DFT results

r2SCAN+rVV10 run on Y5Si2Sb2 (Cmce, #64) finished: volume = 25.8 Å³ per atom
DFT (r2SCAN) run on calcium yttrium fluoride (CaY2F8) (P4/mmm, #123) finished: volume = 14.4 Å³ per atom
DFT (r2SCAN) run on FeCu4ZnAl2 intermetallic (P4/mmm, #123) finished: volume = 12.5 Å³ per atom
DFT (r2SCAN) run on Fe6Co (R-3) finished: volume = 11.6 Å³ per atom
r2SCAN+rVV10 run on mercury aluminum selenide (Hg3Al2Se6) (R3, #146) finished: volume = 27.1 Å³ per atom
DFT (r2SCAN) run on titanium nickel arsenide (Ti2Ni9As) (P4/mmm, #123) finished: volume = 11.3 Å³ per atom
DFT (r2SCAN) run on bismuth copper iridium oxide (BiCuIrO5) (Cc, #9) finished: volume = 13.1 Å³ per atom
DFT (r2SCAN) run on CsTh2(PO4)3 (C2/c) finished: volume = 13.9 Å³ per atom
DFT (r2SCAN) run on NbPdAl (I4mm) finished: volume = 15.5 Å³ per atom
DFT (r2SCAN) run on Mg5Ag2Ga5 intermetallic (C2/m, #12) finished: volume = 18.9 Å³ per atom
DFT (r2SCAN) run on YMg5Sn6 (C2/m) finished: volume = 24.7 Å³ per atom
DFT (r2SCAN) run on TaMoPt2 (P4/mmm) finished: volume = 15.6 Å³ per atom
DFT (r2SCAN) run on La2ScMg (P4mm) finished: volume = 31.0 Å³ per atom
r2SCAN+rVV10 run on rubidium calcium scandium bromide (RbCaScBr6) (P-31c, #163) finished: volume = 35.8 Å³ per atom
r2SCAN+rVV10 run on potassium vanadium arsenide (K2VAs2) (Ibam, #72) finished: volume = 29.4 Å³ per atom
r2SCAN+rVV10 run on C18H38FeN14Ni (P-1, #2) finished: volume = 8.2 Å³ per atom
DFT (r2SCAN) run on strontium platinum silicide (Sr2Pt2Si) (C2/c, #15) finished: volume = 23.1 Å³ per atom
r2SCAN+U+rVV10 run on rubidium thallium manganese chloride (RbTlMnCl4) (P21/m, #11) finished: volume = 29.6 Å³ per atom
DFT (r2SCAN) run on HfTiIrPd intermetallic (F-43m, #216) finished: volume = 16.5 Å³ per atom
DFT (r2SCAN) run on calcium palladium platinum boride (CaPdPt3B) (P6/mmm, #191) finished: volume = 16.2 Å³ per atom
DFT (r2SCAN) run on YAgF4 (I41md) finished: volume = 17.0 Å³ per atom
DFT (r2SCAN) run on niobium copper phosphide (Nb2CuP) (P21/m, #11) finished: volume = 14.7 Å³ per atom
DFT (r2SCAN) run on AmMg2FeH8 (P-3m1) finished: volume = 9.0 Å³ per atom
DFT (r2SCAN) run on Li2MgUS4 (P2/m) finished: volume = 19.4 Å³ per atom